Simulation summary

- H2* → 2 H* on H-precovered Ir(211) (9.1 H/nm²), 1.09 nm² cell: harmonic transition-state theory on optB88-vdW//rev-vdW-DF2 (remark: the same calculation in rev-vdW-DF2 missed its lab check on clean surfaces' barriers; a stray imaginary mode, so a lower structure may lie near; the saddle is mainly another motion than the bond's breaking) 200 °C forward rate constant, log10(k/s⁻¹) 9.4, 300 °C forward rate constant, log10(k/s⁻¹) 9.7, 400 °C forward rate constant, log10(k/s⁻¹) 9.8, lg(k_rev/s⁻¹) at 300 °C, site-normalised, unit coverages 7.7, log10 of the reactive sticking probability at 300 °C, assuming no blocking by the layer -1.1
- dissociation of adsorbed CH3CH2I into adsorbed CH2CH2I and H on PF3-precovered Rh(111) (3.0 PF3 per nm²), 1.01 nm² cell: harmonic transition-state theory on rev-vdW-DF2 (remark: this method missed its lab check on clean surfaces' barriers; further bonds break past the saddle) 200 °C forward rate constant, log10(k/s⁻¹) 4.6, 300 °C forward rate constant, log10(k/s⁻¹) 6.0, 400 °C forward rate constant, log10(k/s⁻¹) 6.9
- reaction Ru(PhEt)(chd)* → Ru(cyclo[C(CH2CH2)CHCHCHCHCH])(chd)* + H* on Ru(10-15), PhEt: ethylbenzene, chd: 1,3-cyclohexadiene: harmonic transition-state theory on RPBE//rev-vdW-DF2 (remark: a bond is so stretched that an adsorbate may be little more than its pieces; an adsorbate's ring lies on the surface, and has nearly left its metal) 200 °C forward rate constant, log10(k/s⁻¹) 7.0, 300 °C forward rate constant, log10(k/s⁻¹) 7.9, 400 °C forward rate constant, log10(k/s⁻¹) 8.6